r2SCAN predicts that Ni2Sn3As3 in R-3 (NM calculation) has a mass density of 7.00 g/cm³, an E_coh of 3.61 eV atom⁻¹ and a DOS at the Fermi level of 0.25 per eV per atom.
PBE gives Cs2AgNbSe4 in Fddd a mass density of 4.33 g/cm³ and an E_coh of 3.67 eV atom⁻¹.
r2SCAN gives SrSmIr in Cmcm a mass density of 7.50 g/cm³, an energy relative to competing phases of 95 meV atom⁻¹ and a DOS at the Fermi level of 0.63 per eV per atom.
PBE predicts that LiBe2BO4 in Pmn21 has a mass density of 2.89 g/cm³, an energy relative to competing phases of 11 meV atom⁻¹ and an E_coh of 6.03 eV atom⁻¹.
r2SCAN+U gives Be2FeF7 in Cmmm a mass density of 1.98 g/cm³.
r2SCAN gives NaCuSiF6 in P-31c a mass density of 3.49 g/cm³, an energy relative to competing phases of 87 meV atom⁻¹ and an E_coh of 4.49 eV atom⁻¹.
r2SCAN+rVV10 gives ScCrN2 in C2/c a mass density of 5.20 g/cm³, an energy relative to competing phases of 28 meV atom⁻¹ and an E_coh of 5.97 eV atom⁻¹.
r2SCAN predicts that AcVO4 in I41/amd has a mass density of 5.79 g/cm³ and an E_coh of 6.54 eV atom⁻¹.
PBE predicts that Sr3H2Br4 in P21/m (NM calculation) has a mass density of 4.04 g/cm³ and an E_coh of 3.29 eV atom⁻¹.
r2SCAN+U+rVV10 predicts that Rb4Cr3Cl10 in P-1 has a mass density of 3.06 g/cm³ and an energy relative to competing phases of 22 meV atom⁻¹.
r2SCAN predicts that Ba2Fe2O5 in R-3m has a mass density of 5.22 g/cm³, an energy relative to competing phases of 50 meV atom⁻¹ and an E_coh of 5.34 eV atom⁻¹.
r2SCAN+rVV10 predicts that CsLiBeO2 in Pbcm has a mass density of 3.82 g/cm³, an energy relative to competing phases of 58 meV atom⁻¹ and an E_coh of 4.57 eV atom⁻¹.
r2SCAN+rVV10 predicts that CdSc2S4 thiospinel has a mass density of 3.55 g/cm³, an energy relative to competing phases of -22 meV atom⁻¹ and an E_coh of 4.98 eV atom⁻¹.
r2SCAN gives CsCo4S4 in Cmmm a mass density of 3.96 g/cm³, an energy relative to competing phases of 46 meV atom⁻¹, an E_coh of 4.10 eV atom⁻¹ and a DOS at the Fermi level of 0.20 per eV per atom.
r2SCAN gives cubic BaOsO3 a mass density of 9.54 g/cm³, an energy relative to competing phases of 88 meV atom⁻¹, an E_coh of 5.64 eV atom⁻¹ and a DOS at the Fermi level of 0.31 per eV per atom.
r2SCAN gives Tl4CuO2I2 in Ibam a mass density of 7.16 g/cm³, an energy relative to competing phases of 58 meV atom⁻¹ and an E_coh of 2.95 eV atom⁻¹.